## Au2PdSn3 (space group P-3m1)
DFT (PBEsol) results
density of electronic states g(E) within roughly 0.4 eV on either side of the Fermi level: 0.386 states/eV per atom

## SrHfSb2Se2 (space group P4mm)
PET-OMAD-S (machine-learned potential) results
remark: without LO-TO splitting
highest Γ-point phonon frequency: 170 cm^-1

## Ta2NbN3 (space group R32), -1.6% (10-10) biaxial strain
SevenNet-l3i5 (machine-learned potential) results
strain energy: 12.35 meV per atom
average in-plane stress (tensile positive): -11.29 GPa

## wurtzite magnesium oxide (space group P63mc)
DFT (PBE) results
lattice constant a: 3.312 Å
lattice constant c: 5.113 Å
density ρ: 2.756 g cm⁻³
avg. NN distance r_NN: 1.990 Å
experiment: MgO (periclase, cubic, Fm-3m): density = 3.6 g/cm³

## WSiC2 (space group Cm)
PET-OMAD-S (machine-learned potential) results
lowest Γ-point phonon frequency excluding acoustic modes (imaginary reported as negative): 56.21 cm^-1

## HfZr2SiO8 (space group I-4)
DFT (PBE) results
remark: doubtful: it includes the strain energy of another functional's geometry
ΔE_f: -3.2 eV per atom

## MgZnO2 (space group R3m)
revPBE results
ΔE_f: -2.0 eV per atom

## ScBN2 (space group Aem2), cell parameters taken from GaBN2
rev-vdW-DF2 results
effective mass of electrons: 0.50 m_0

## Sn8S3Se3Te2 (space group Pm), +3% uniaxial deformation along [100]
optB88-vdW results
average volume per atom: 31 Å³/atom

## CaPbZr2O6 (space group P4mm)
DFT (PBEsol) results
remark: doubtful
directionally averaged hole effective mass (harmonic mean): 1.017 m_0

## CoPt2Ni3Si6 (space group P4mm), +1% (001) biaxial strain
SevenNet-l3i5 (machine-learned potential) results
strain energy: 1.234 meV per atom
average in-plane stress (tensile positive): 1.538 GPa

## wurtzite HgTe (space group P63mc), +1.2% biaxial strain in the (11-20) plane
DFT (PBE) results
lowest Γ-point phonon frequency excluding acoustic modes (imaginary reported as negative): 20.02 cm^-1